Calculated properties

With DFT-r2SCAN, we obtain for a neutral vacant Cu site in La₄CuAu₂As₈ (space group P1, #1) a change of the net moment by a vacancy of 0.00 μB.

Calculations on K2NiC2 (space group P-3m1) with r²SCAN+rVV10 yield an energy of formation of 0.08 eV/atom.